{"formula": "amorphous SiO2 with 4.1 OH/nm²", "case": "HfCl4 adsorbed on a full inhibitor layer of butylphosphonic acid (bound by BuPO3H2 + OH* → PC4H10O3* + H2O; 3.4 per nm²), 1.45 nm² cell, gas at 10 Pa", "xc": "transition-state theory on HSE06-D3(BJ)//r²SCAN+rVV10", "remark": "not checked against measurements; one patch of a glass that a learned potential made; the slab has a lower form; with estimated vibrations", "log10 of the equilibrium fractional coverage by the intact molecule at 250 °C, ignoring reactions": 0.0}